When the (100) surface of Pd5Se (C2/m) (11.5 Å film) is calculated with OFR2, the calculated bandgap energy is 0.0 eV.
We ran HSE06 on Zn-site Ga (site 3 of 3) in Ba₂PdZn₄Ge₃ (#21) (1 in 12) (remark: doubtful: it includes the strain energy of another functional's geometry) and found that its energy of substitution is -0.2 eV.
We ran r2SCAN on HfCuGeSi (P4/nmm) and found that its formation energy from the elements is -0.4 eV atom⁻¹.
When S-site Fe (site 1 of 3) in zirconium trisulfide (#11) (2.78% Fe) is calculated with r²SCAN+rVV10, the M_tot per cell is 2 μ_B and the largest on-site spin moment is 2.583 μ_B.
When Mg₄La₄N₄S₃O (#8) is calculated with PBEsol, the formation energy from the elements is -1.4 eV atom⁻¹.
When MgLu2TiO6 (R-3) is calculated with MACE-MPA-0 (machine-learned potential), the formation energy from the elements is -3.4 eV atom⁻¹.
When Zn6S2Te3Se (P1) is calculated with Stillinger-Weber (force field), the bulk modulus is 86 GPa.
We ran PBEsol on Cd substituting for Nb in WC-type NbN (P-6m2) (1 in 18) and found that its mean density of states in a window of roughly ±0.4 eV centred on EF is 0.226 states/eV per atom.
When Zr₄Sn₂CN (#164) is calculated with N12, the mean density of states in a window of roughly ±0.4 eV centred on EF is 0.422 states/eV per atom.
When Zn-site Ag in Rh₄NiZnIn₂ (#123) (1 in 4) is calculated with r2SCAN, the mean density of states in a window of roughly ±0.4 eV centred on EF is 0.524 states/eV per atom, the spin polarisation near the Fermi level is -45.91 %, the M_tot per cell is 9.337 μ_B and the largest on-site spin moment is 1.160 μ_B.
When Nb substituting for Ta in La2TaIr3Si4 (P-4m2) (1 in 4) is calculated with r2SCAN, the lattice parameter along the a axis is 4.181 Å, the unit-cell parameter c is 10.47 Å, the average bond length at the dopant site (4 nearest neighbors) is 2.582 Å and the relative change in volume per atom is 0.068 %.
We ran PBEsol on Ta₂Ir₂AlSb (#122) and found that its bulk modulus is 199 GPa.
When the (100) face of BaAg₂GaGe (#129) (9.1 Å film) is calculated with PBEsol+D3(BJ) (remark: doubtful: it includes the strain energy of another functional's geometry), the surface formation energy is 1.2 J/m².
We ran PBEsol on Fe2Nb2O7 (C2/m) and found that its largest on-site spin moment is 3.408 μ_B.
When Al₂In₄N₄SbP (#8) is calculated with vdW-DF-cx, the mean density of states in a window of roughly ±0.4 eV centred on EF is 0.066 states/eV per atom.
We ran DD-RSH-CAM on Ga₂SSe₂ (#109) and found that its calculated largest gap near EF is 3.468 eV and its calculated energy gap between occupied and unoccupied states is 3.468 eV.
We ran HSE06 on the (110) face of Ti₃Cu (#123) (6.1 Å film) (remark: doubtful: it includes the strain energy of another functional's geometry) and found that its surface formation energy is 2.0 J/m².
When Si-site Al in Ba₂SiSe₄ (#40) (1 in 4) is calculated with r2SCAN, the lattice parameter along the a axis is 10.58 Å, the b is 11.02 Å, the unit-cell parameter c is 7.765 Å, the average bond length at the dopant site (4 nearest neighbors) is 2.401 Å and the relative change in volume per atom is 0.143 %.
When vanadium-site Ce in VRh₃ (#221) (1 in 8) is calculated with r2SCAN, the mean density of states in a window of roughly ±0.4 eV centred on EF is 0.712 states/eV per atom.
We ran vdW-DF3-opt2 on Se-site Sb in a sheet of Nb₂WS₄Se₂ (1 in 8) (remark: doubtful: it includes the strain energy of another functional's geometry) and found that its energy of substitution is 1.6 eV.
When a neutral missing In atom in AgCu₃In (#2) (30-atom cell) is calculated with r2SCAN, the average outward movement of the atoms coordinating the defect site is -0.062 Å and the displacement d_max of the most displaced host atom is 0.300 Å.
When Pb-site Bi in Na₂CdPbO₄ (#10) (1 in 4) is calculated with MS-B86bl, the M_tot per cell is 0.944 μ_B and the largest on-site spin moment is 0.166 μ_B.
We ran rMS-RPBEl on Ba4Sb3As (P1) (remark: doubtful: it includes the strain energy of another functional's geometry) and found that its formation energy from the elements is -1.0 eV atom⁻¹.
When S-site Se in BSF (#38) (1 in 8) is calculated with r²SCAN+rVV10, the calculated largest gap near EF is 2.785 eV and the calculated energy gap between occupied and unoccupied states is 2.785 eV.